Computed values

Calculations on Tm$_{5}$Pb$_{3}$Ge (No. 12) with r²SCAN yield a volume of 26.9 A^3/atom. With HSE, we obtain for MgTi2Ge2O9 (C2/c) (temperature: 300) a κ$_{L}$ along the highest-κ$_{L}$ direction (BTE, HSE06, 300 K) of 8.12 W/m·K, a HSE06-BTE average κ$_{lat}$ at 300 K with no isotope scattering of 7.24 W/m·K, a relative contribution of four-phonon processes to the scattering of heat-carrying modes at 300 K, from the Boltzmann transport equation with HSE06 of 4.2 %, a MFP below which phonons contribute 50% of κ$_{lat}$ at 300 K (HSE06, BTE) of 44.5 nm, a κ$_{ph}$(300 K) along a from HSE06 Boltzmann transport calculations of 6.14 W/m·K and a lattice contribution to the thermal conductivity along b at 300 K (Boltzmann transport, HSE06 hybrid functional) of 7.33 W/m·K. Calculations on BiMgSbO$_{6}$ (No. 102) with r²SCAN yield a volume of 12.0 A^3/atom. Experimentally, CaB2O4 (Pbcn) has a density of 2.702 g/cm³ (I). Calculations on CaB$_{2}$O$_{4}$(I) with PBE0 yield a calculated E$_{g}$ (direct) of 7.96 eV, a mass density of 2.68 g/cc and an energy relative to competing phases of 24 meV per atom. Calculations on ordered Zr$_{0.5}$Ti$_{0.5}$N (No. 194) with HSE yield a mass density of 6.49 g/cc and an energy relative to competing phases of 92 meV per atom. With r²SCAN, we obtain for PbHfGeO$_{5}$ (No. 2) a ΔH$_{f}$ of -2.44 eV per atom. Calculations on RbTaO$_{3}$ (No. 227) with r²SCAN yield a magnetic moment of 0.00 μ_B/atom. With r²SCAN+rVV10, we obtain for BiScS3 (P21/m) (temperature: 300) a κ$_{L}$ along the highest-κ direction at 300 K (r2SCAN, BTE) of 3.79 W/m·K, an isotropic average of the lattice thermal conductivity tensor at 300 K without isotopic disorder (phonon Boltzmann equation, r2SCAN meta-GGA) of 2.40 W/m·K, a four-phonon scattering fraction for heat-carrying modes at 300 K from the Boltzmann transport equation with r2SCAN of 10.9 %, a phonon MFP at 50% of cumulative κ$_{L}$ at 300 K from the Boltzmann transport equation with r2SCAN of 12.6 nm, a r2SCAN phonon thermal conductivity in the a direction at 300 K from Boltzmann transport theory of 1.75 W/m·K and a component of the lattice thermal conductivity tensor along b at 300 K (DFT-r2SCAN, BTE) of 3.79 W/m·K. With GGA-PBEsol, we obtain for Co$_{2}$Pt (No. 63) a phonon-limited electrical resistivity at 300 K in the lowest-resistivity direction of 3.36 uOhm cm, an average current spin polarisation with electron–phonon scattering alone of 86 %, an absolute value of the average spin polarisation of the phonon-limited current of 86 % and a maximum spin polarization of the phonon-limited current over all directions of 91 %. Calculations on NiBe3 (Pm-3m) with r²SCAN yield a magnetic moment of 0.00 μ_B/atom. With r²SCAN, we obtain for LaGa(BO$_{3}$)$_{2}$ (No. 148) an incompressibility of 160 GPa. With r²SCAN, we obtain for Na$_{2}$In$_{2}$Bi$_{2}$Sb$_{5}$As (No. 31) a ΔH$_{f}$ of -0.24 eV per atom. With G₀W₀@r²SCAN, we obtain for SbP (No. 225) a G0W0 quasiparticle lifetime of electrons 2 eV above the Fermi level of 11.9 fs, a hot-electron inelastic mean free path at 2 eV calculated with G0W0 of 19.5 nm, a hot-electron inelastic mean free path at 5 eV calculated with G0W0 of 2.9 nm, a G0W0 hole lifetime at 2 eV of 12.6 fs and an inelastic mean free path (IMFP) of 2 eV holes from G₀W₀ of 15.5 nm. Calculations on TaNi$_{2}$Pt (No. 139) (spin-orbit: if heavy) with Eliashberg theory (on r²SCAN's linear response, with PBEsol's spin-orbit correction) yield a T$_{c}$ from the isotropic Eliashberg equations using r2SCAN with any SOC correction applied of 0.0 K, a T$_{c}$ (anisotropic Eliashberg, r2SCAN, any SOC correction included) of 0.0 K, an electron-phonon mass enhancement parameter λ at the r2SCAN level, after any spin-orbit coupling correction of 0.21, an Allen-Dynes logarithmic average frequency ω$_{ln}$ (r2SCAN, any SOC correction included) of 16.8 meV, a Sommerfeld constant from r2SCAN with any spin-orbit coupling correction included of 4.42 mJ/(mol K²) and a λ × mean-squared phonon energy of 76 meV². Calculations on Ti$_{2}$Ru$_{3}$Ge (No. 164) with r²SCAN yield a G of 131 GPa and a modulus of elasticity of 332 GPa. With DD-r²SCANH with spin-orbit coupling, we obtain for defect chalcopyrite HgAl$_{2}$Te$_{4}$ an E$_{g}$^dir − E$_{g}$ (DD-r2SCANH) of 0.02 eV. Calculations on Li$_{6}$Mg$_{2}$Ta$_{5}$Sb$_{5}$O$_{30}$ (No. 1) with r²SCAN yield an incompressibility of 145 GPa. Calculations on Sr$_{3}$Ni$_{2}$(CN$_{2}$)N$_{2}$ (No. 115) with r²SCAN yield a volume of 16.0 A^3/atom. Calculations on Sn$_{3}$Si$_{2}$O(PO$_{4}$)$_{6}$ (No. 148) with r²SCAN yield an incompressibility of 62 GPa. Calculations on MgCdZnP$_{2}$ (No. 156) with HSE yield a calculated electronic band gap of 1.35 eV. With r²SCAN, we obtain for Ho2Al (Pnma) (remark: 4f moments left out) a magnetic moment of 0.00 μ_B/atom. Calculations on Cr2SiO5 (P-1) with r²SCAN yield an incompressibility of 178 GPa. Calculations on HfTa7SbTeO25 (Amm2) with HSE yield a magnetic moment of 0.00 μ_B/atom. Calculations on CaAl2SiS6 (Cmce) with r²SCAN yield a frequency shift per unit pressure of the highest Gamma-point phonon of 4.08 cm⁻¹ per GPa, a Gruneisen parameter of the highest-frequency Gamma-point phonon of 0.22, a dω/dP of the highest Raman-active mode of 3.96 cm⁻¹ per GPa, a lowest mode Grüneisen parameter among Γ-point phonons above 50 cm⁻¹ of 0.10, a hydrostatic bulk modulus of 32 GPa and a maximum zone-center phonon frequency without the nonanalytic correction of 597 cm-1. With G₀W₀@r²SCAN, we obtain for AgIn (No. 63) a G0W0 quasiparticle lifetime of electrons 2 eV above the Fermi level of 17.1 fs, a hot-electron inelastic mean free path at 2 eV calculated with G0W0 of 20.8 nm, a hot-electron inelastic mean free path at 5 eV calculated with G0W0 of 4.2 nm, a G0W0 hole lifetime at 2 eV of 11.6 fs and an inelastic mean free path (IMFP) of 2 eV holes from G₀W₀ of 12.8 nm. Calculations on BiO2 (P63/mmc) with r²SCAN yield a ΔH$_{f}$ of -0.72 eV per atom. With r²SCAN, we obtain for BaCaMgWN$_{4}$ (No. 14) (temperature: 300) a highest directional κ$_{L}$ at 300 K (r2SCAN) of 3.78 W/m·K, an isotropic average of the lattice thermal conductivity tensor at 300 K without isotopic disorder (phonon Boltzmann equation, r2SCAN meta-GGA) of 2.85 W/m·K, a four-phonon scattering fraction for heat-carrying modes at 300 K from the Boltzmann transport equation with r2SCAN of 12.9 %, a phonon MFP at 50% of cumulative κ$_{L}$ at 300 K from the Boltzmann transport equation with r2SCAN of 20.5 nm, a r2SCAN phonon thermal conductivity in the a direction at 300 K from Boltzmann transport theory of 1.82 W/m·K and a component of the lattice thermal conductivity tensor along b at 300 K (DFT-r2SCAN, BTE) of 3.78 W/m·K. With DD-RSH-CAM with spin-orbit coupling, we obtain for Tl$_{2}$SiO$_{3}$ (No. 36) a calculated electronic band gap of 4.13 eV. Calculations on TeSeO$_{4}$ (No. 46) with HSEsol yield a calculated electronic band gap of 4.22 eV. Calculations on B-Nb$_{2}$O$_{5}$ (No. 15) with r²SCAN yield a κ$_{L}$ along the highest-κ direction at 300 K (r2SCAN, BTE) of 8.22 W/m·K. With GGA-PBEsol, we obtain for the Mg$_{4}$Pt$_{2}$H (321) surface (No. 121) a surface energy γ of 1.17 J m⁻². With HSE, we obtain for Na$_{2}$GeS$_{3}$ (No. 36) a calculated E$_{g}$ (direct) of 3.63 eV.